Calculated properties

With LAK, we obtain for Pb2ZrNbO6 [Fm-3m] an electronic density of states near the Fermi level (within about 0.2 eV) of 0.392 states/eV per atom. With PBEsol, we obtain for BaCrSb₂ [I4/mmm] an electronic density of states near the Fermi level (within about 0.2 eV) of 0.784 states/eV per atom and a largest local magnetic moment (spin contribution) of 3.956 Bohr magnetons. Calculations on Lu₃Mn₃Ga₂Si [P6̄] (-3% (0001) biaxial strain) with PBEsol yield an electronic density of states near the Fermi level (within about 0.2 eV) of 0.902 states/eV per atom, a spin polarization P close to the Fermi level of -22.66 %, a largest local magnetic moment (spin contribution) of 2.405 Bohr magnetons, a total energy per atom referenced to zero strain of 11.86 meV per atom and an average of the two in-plane principal stresses (tension taken as positive) of -3.651 GPa. Calculations on Au [Fm-3m] with SCAN yield an electronic density of states near the Fermi level (within about 0.2 eV) of 0.274 states/eV per atom, an average vF of 13.91 10⁵ m/s, a Voigt–Reuss–Hill shear modulus of 14.16 GPa, a polycrystalline Young's modulus (Hill) of 41.32 GPa, an elastic constant C11 of 179.3 GPa and an elastic constant C12 of 162.1 GPa. In experiments on Au (Fm-3m), the shear modulus is 28.5 GPa (polycrystal, hard-drawn), the Young's modulus is 78 GPa (293 K), the C11 is 192.44 GPa (single crystal, 296.5 K) and the C12 is 162.98 GPa (single crystal, 296.5 K). Calculations on W₄Mo₃ [Fmm2] with PBE yield an electronic density of states near the Fermi level (within about 0.2 eV) of 0.533 states/eV per atom. Calculations on InAlPSb [Pmm2] (0.5 GPa) with revTPSS yield an electronic density of states near the Fermi level (within about 0.2 eV) of 0.361 states/eV per atom and an average vF of 9.499 10⁵ m/s. Calculations on C54 titanium disilicide [Fddd] with r2SCAN (remark: doubtful: the average over energy may be far from the value at the Fermi level itself, and can even change the other way) yield an electronic density of states near the Fermi level (within about 0.2 eV) of 0.346 states/eV per atom. With PBEsol, we obtain for Ba2MgOsO6 [Fm-3m] (at 3 GPa) an electronic density of states near the Fermi level (within about 0.2 eV) of 0.494 states/eV per atom, a spin polarization P close to the Fermi level of 61.67 % and a largest local magnetic moment (spin contribution) of 0.688 Bohr magnetons.